First-principles data

We ran HSE06 on Co on In's site in bixbyite In2O3 (Ia-3) (charge -1, spin 3/2, on the In site with 6 O at a mean 2.19 Å, about C2 symmetry, nucleus: In with 6 O at 2.16 to 2.21 Å, 3.78 Å from the atom with the most spin, mean of 2 alike) and found that its quadrupole coupling eQVzz/h of ¹¹⁵In is 155 MHz, its field-gradient asymmetry η is 0.12, its net spin on the atom (in its Voronoi cell) is 0.002 electrons, its net s spin on the atom (in its PAW sphere) is 0.001 electrons and its net p spin on the atom (in its PAW sphere) is 0.001 electrons.